Calculated properties

DFT-r2SCAN run on GaP(110) covered by Ho finished: interfacial energy σ = -3.41 J/m^2